First-principles data

compound; space group; case; method; remark; result
MgSnP (magnesium tin phosphide); -; (10-11) thin film, ≈8-Å-thick layer, indices in the ordered crystal's lattice basis; HSE06; -; vacuum work function 4.26 eV
AcCuTeO6; P312; -; HSE06; -; "unit-cell parameter a 5.157 Å; length of lattice vector c 5.394 Å"
Sc5AlN6 (scandium aluminum nitride); Pmmm; Vac_Sc^{×} (site 1 of 3), 48-site supercell, all Δμ = 0 relative to the elemental phases; r²SCAN+D3(BJ); -; E_form 10.41 eV
L12 Fe3Pt; Pm-3m; Ir_Pt, 1/8 substitution; r2SCAN; -; "unit-cell parameter a 3.743 Å; average nearest-neighbor distance at the 12-coordinate dopant site 2.644 Å; volume change per atom -0.041 %"
SnGe9Si2; Cm; Ga_Ge (site 4 of 9), 1/27 substitution; r2SCAN; -; "unit-cell parameter a 13.38 Å; lattice constant b 4.014 Å; length of lattice vector c 11.49 Å; average nearest-neighbor distance at the 4-coordinate dopant site 2.424 Å; volume change per atom 0.019 %"
RuFeSi (ruthenium iron silicide); Cmcm; (100) facet, 5.7 Å thick film; HSE06; -; net magnetization 1.10 μB per atom
La5ScZn4; -; (110) film, about 8 Å thick, with Cu for the outermost Zn; r2SCAN; -; DOS near E_F (about ±0.2 eV) 1.160 states/eV per atom
CsCuF3 (cesium copper fluoride); P4/mbm; (101) facet, 8.4 Å thick film; r2SCAN; -; electron affinity (EA) 5.12 eV
Zr15C11NO3; Cm; -; BLYP; -; DOS near E_F (about ±0.4 eV) 0.309 states/eV per atom
Y5SiSe4; I4/m; Se_i^{×}, calculated in a cell of 30 atoms; MS-B86bl; -; DOS near E_F (about ±0.4 eV) 0.347 states/eV per atom
PbO2 (lead dioxide); Pnnm; (010) facet, 12.5 Å thick film; HSEsol+SOC; -; electron affinity (EA) 7.72 eV
Nb-V-Mo compound Nb3V8Mo; P3m1; Ti_Nb (next to 4 Nb and 12 V), 1/9 substitution; HSE06; -; substitution energy 0.43 eV
rock-salt indium phosphide; -; Fe_In, x_Fe = 25%; PBEsol; -; "DOS near E_F (about ±0.4 eV) 0.681 states/eV per atom; spin polarisation in the vicinity of the Fermi level -28.40 %; total magnetization of the cell 2.078 μB; largest local magnetic moment (spin contribution) 1.985 μB"
Zr-V-Ir compound Zr2V3Ir; P63/mmc; (10-10) facet, 13.3 Å thick film; HSE06; -; vacuum work function 3.50 eV
Ba-Au-Ag-Ga compound BaAu2AgGa; I-4m2; Vac_Ga^{×}, calculated in a cell of 25 atoms; HSE06; -; DOS near E_F (about ±0.4 eV) 0.371 states/eV per atom
ordered Mg0.5Hg0.5S(110) slab; Pmc21; 10.6 Å thick film; PBEsol+D3; doubtful: it includes the strain energy of another functional's geometry; surface energy per unit area 0.60 J/m^2